[HISS] Zn2Cd2S3Se [#160], Sb substituting for Cd (Sb(Cd)) (site 1 of 2), 1 in 8: total magnetization of the cell = 1 Bohr magnetons, largest atomic spin magnetic moment = 0.316 Bohr magnetons
[HSE06] ZnSc2N(001) surface [#63], 6.6 Å film (remark: doubtful: it includes the strain energy of another functional's geometry): surface energy γ = 1.43 J/m2
[PBEsol] CdSn3Te4 [#65]: density of states N(E) averaged over approximately E_F ± 0.4 eV = 0.233 states/eV per atom, G_Hill = 22.41 GPa, VRH-averaged elastic modulus E = 58.42 GPa, ν_H = 0.304, longitudinal wave velocity of the polycrystalline aggregate = 3.414 km/s, S-wave velocity of the polycrystalline material = 1.813 km/s
[HSE06] ZrGe2O6(11-20) surface [#162], 9.8 Å film: EA = 3.25 eV
[rVV10] Bi2Sb2STe5 [#10], atomically thin sheet, 1 layer: computed band-gap energy = 0.69 eV
[HISS] Cu2PdHf2 [#127]: computed band-gap energy = 0.00 eV
[MGGAC] In2S3 (diindium trisulfide) [#44], (100) surface, 11.8 Å film: EA = 4.40 eV
[LDA] TiMoReS6, neutral Mo-on-S antisite (next to 2 Mo and 1 Ti) in a sheet, 27-atom cell: density of states N(E) averaged over approximately E_F ± 0.4 eV = 0.234 states/eV per atom
[SOGGA] Ag3AuY2 [#99]: density of states N(E) averaged over approximately E_F ± 0.2 eV = 0.401 states/eV per atom
[HSE06] Zn2Mg2Se3Te(010) surface [#8], 6.3 Å film: E_vac − E_VBM = 6.28 eV
[r²SCAN] NiPt4La [#162], Ga substituting for Pt (Ga(Pt)) (6-fold site), 1 in 24: density of states N(E) averaged over approximately E_F ± 0.4 eV = 0.706 states/eV per atom
[r²SCAN] BiCu3S4 [#121], neutral H in an interstitial position (H(i)), 32-atom cell: density of states N(E) averaged over approximately E_F ± 0.4 eV = 0.547 states/eV per atom
[PBEsol+D3(BJ)] Zn2Ca2Sr(100) surface [#65], 8.8 Å film: work function φ = 2.79 eV
[r²SCAN] AgCsBr2(001) surface [#129], 10.1 Å film: surface energy γ = 0.08 J/m2
[MS1] In3ScY2Se6(010) surface [#12], 6.0 Å film: EA = 3.20 eV
[DD-r2SCANH] Al4PAsSb2 [#38]: computed max. energy gap near E_F = 1.486 eV, computed highest occupied to lowest unoccupied eigenvalue gap = 1.486 eV